Calculated properties

[GGA-PBEsol] Σ49 (853)[-111] symmetric tilt grain boundary in diamond-cubic Si (remark: not checked against measurements; a lower structure may exist; may not be converged; the cut leaves faces that lie above the crystal's plain ones; may depend on the cell's size): work of separation, W_sep = 2.40 J m-2
[RPBE] hcp Ru(0001) / hcp Ru(0001) interface with 12.3 H atoms per nm² inserted, layers listed bottom to top, close-packed directions aligned (remark: the same calculation in r2SCAN missed its lab check; an idealized interface): work of separation W_sep at the weakest plane = 3.09 J m-2
[GGA-PBEsol] Σ43 (335)[1-10] symmetric tilt grain boundary in fcc Cu (remark: not checked against measurements; the work of separation may be too high; may not be converged; may depend on the cell's size): work of separation, W_sep = 3.00 J m-2
[GGA-PBEsol] Σ11 [11̄0] asymmetric tilt boundary with (441)/(2̄2̄5) boundary planes in FCC Ag (remark: not checked against measurements; a lower structure may exist; the work of separation may be too high; may not be converged; may depend on the cell's size): work of separation, W_sep = 1.89 J m-2
[GGA-PBEsol] FCC Ir symmetric tilt GB (Σ11, GB plane (113), rotation axis [11̄0]) (remark: not checked against measurements): work of separation, W_sep = 6.02 J m-2
[RPBE] Σ29 (423)[11-2] symmetric tilt grain boundary in CsCl-type RhAl (remark: not checked against measurements): work of separation, W_sep = 2.50 J m-2
[RPBE] Σ5 (001) twist grain boundary in CsCl-type RuAl (remark: not checked against measurements; a lower structure may exist; the work of separation may be too high): work of separation, W_sep = 3.28 J m-2
[GGA-PBEsol] Σ13 (431)[-111] symmetric tilt grain boundary in rock-salt TiN (remark: not checked against measurements): work of separation, W_sep = 2.62 J m-2
[RPBE] the Σ3 (11 11 -1)/(115)[1-10] asymmetric tilt grain boundary in fcc Al (remark: not checked against measurements): work of separation, W_sep = 1.52 J m-2
[r²SCAN] Σ13 (320)[001] symmetric tilt grain boundary in rock-salt TaC (remark: not checked against measurements): work of separation, W_sep = 2.62 J m-2
[RPBE] the Σ75 (7-51)[11-2] symmetric tilt grain boundary in rock-salt TiC (remark: not checked against measurements): work of separation, W_sep = 3.15 J m-2
[r²SCAN] (113)[11̄0] symmetrical tilt grain boundary in C11b WSi₂ (remark: not checked against measurements): work of separation, W_sep = 3.35 J m-2
[r²SCAN] Σ21 (4-21)[11-2] symmetric tilt grain boundary in bcc Mo (remark: not checked against measurements): work of separation, W_sep = 4.47 J m-2
[r²SCAN] (433) twinning boundary in β-phase Sn (remark: not checked against measurements; r2SCAN puts another bulk phase lower; a lower structure may exist; the work of separation may be too high; may not be converged; the cut leaves faces that lie above the crystal's plain ones; may depend on the cell's size; the boundary is a wide layer): work of separation, W_sep = 0.80 J m-2
[r²SCAN] Σ5 (210)[001] symmetric tilt grain boundary in L12 Al3Sc (remark: not checked against measurements): work of separation, W_sep = 2.28 J m-2
[GGA-PBEsol] Σ73 (830)[001] symmetric tilt grain boundary in fcc Rh (remark: not checked against measurements): work of separation, W_sep = 4.30 J m-2
[GGA-PBEsol] (224̄1) twin boundary in MoP with the WC structure (remark: not checked against measurements): work of separation, W_sep = 3.56 J m-2
[r²SCAN] Σ19 (331)[1-10] symmetric tilt grain boundary in rock-salt HfN (remark: not checked against measurements): work of separation, W_sep = 3.19 J m-2
[RPBE] (314̄1) twin in hcp Ti (remark: not checked against measurements; the work of separation may be too high; may not be converged; may depend on the cell's size; the boundary is a wide layer): work of separation, W_sep = 3.18 J m-2
[r²SCAN] the Σ3 (112)[1-10] symmetric tilt grain boundary in CsCl-type NiAl (remark: not checked against measurements): work of separation, W_sep = 3.90 J m-2
[GGA-PBEsol] Σ3(551̄)/(117)[11̄0] asymmetric tilt GB in diamond cubic Ge (remark: not checked against measurements; may not be converged; may depend on the cell's size): work of separation, W_sep = 1.77 J m-2
[r²SCAN] the Σ43 (335)[1-10] symmetric tilt grain boundary in fcc Au (remark: not checked against measurements; a lower structure may exist; the work of separation may be too high; may not be converged): work of separation, W_sep = 1.62 J m-2
[GGA-PBEsol] the (22-43)[1-100] symmetric tilt grain boundary in hcp Re (remark: not checked against measurements; may depend on the cell's size): work of separation, W_sep = 6.21 J m-2
[r²SCAN] pair of C11b MoSi₂(110) leads with 7.1 × 10¹⁴ atoms cm⁻² of B between them, layers listed bottom to top, close-packed directions aligned (remark: this method missed its lab check; an idealized interface; a lower structure may exist): work of separation W_sep at the weakest plane = 3.41 J m-2
[r²SCAN] hcp-Os symmetric tilt GB, GB plane (101̄1), tilt axis [12̄10] (remark: not checked against measurements): work of separation, W_sep = 6.70 J m-2
[GGA-PBEsol] the Σ9 (111)/(-1-15)[1-10] asymmetric tilt grain boundary in fluorite CoSi2 (remark: not checked against measurements; may include another fault beside the boundary; a lower structure may exist): work of separation, W_sep = 3.25 J m-2
[GGA-PBEsol] hcp Ru(0001) / 7.2 C atoms per nm² / CsCl-type RuAl(110) junction, from bottom to top, 15:8 cell coincidence, strain no more than 2%, close-packed rows aligned (remark: the same calculation in r2SCAN missed its lab check; an idealized interface): work of separation W_sep at the weakest plane = 4.21 J m-2
[RPBE] Σ39 (752)[-111] symmetric tilt grain boundary in CsCl-type IrAl (remark: not checked against measurements): work of separation, W_sep = 2.60 J m-2
[r²SCAN] (224̄1) twin boundary in TaN with the WC structure (remark: not checked against measurements): work of separation, W_sep = 3.74 J m-2
[RPBE] (121) twin boundary in NiSi with the MnP structure (remark: not checked against measurements): work of separation, W_sep = 2.40 J m-2
[r²SCAN] W/W via interface, bcc (110) on both sides, with 7 Si atoms/nm² at the interface, layers listed bottom to top, close-packed directions aligned (remark: this method missed its lab check; an idealized interface; the parted faces rebuild; a lower structure may exist): work of separation W_sep at the weakest plane = 5.34 J m-2
[r²SCAN] Σ = 19 (116) symmetrical tilt boundary about the [11̄0] axis in b.c.c. Ta (remark: not checked against measurements): work of separation, W_sep = 4.33 J m-2